Computed values

Crystal  Case  Method  Remark  Result
subsurface F interstitial in Rh(111)  least strongly bound atom of the F adlayer (10.6 nm⁻², 6 per cell), lowest-energy site at a depth of 2.15 to 4.3 Å, other adatoms remaining on the surface  rev-vdW-DF2  metastable, as a structure with a displaced host atom lies lower  largest displacement of a host atom (in the cell, from all its F atoms together) 0.44 Å; strain energy of the host lattice (in the cell, from all its F atoms together) 3.03 eV
atomic phosphorus occupying a subsurface interstice of aluminum/scandium-terminated Al<sub>3</sub>Sc(111)  P coverage of 1.1 atoms/nm², most favorable site 2.15 to 4.3 Å beneath the surface  rev-vdW-DF2  a host atom moved far off its site; metastable, as a structure with a displaced host atom lies over 1 eV lower  largest displacement of a host atom 1.21 Å; strain energy of the host lattice 2.42 eV